DFT (PBEsol) predicts that thortveitite (Sc2Si2O7) (C2/m) has a total (electronic + ionic) dielectric constant of 10.4.
DFT (PBEsol) predicts that the (11-20) facet of hexagonal CdTe (slab thickness = 9.2 Å) has a mean NN distance of 2.760 Å, a slab thickness between the outermost nuclei of 7.299 Å and a shortest nearest-neighbor distance of 2.742 Å.